Simulation summary

Q: What does N12 give for Hf2ZrSnS8 (space group No. 1) (Cm configuration) (remark: doubtful: it includes the strain energy of another functional's geometry)?
A: The energy relative to the C2/m order is 2.074 meV/atom.

Q: What does HSE06+D3(BJ) give for ZrSeTe (space group No. 11) (remark: doubtful: it includes the strain energy of another functional's geometry)?
A: The energy relative to the C2/m order is 8.890 meV/atom.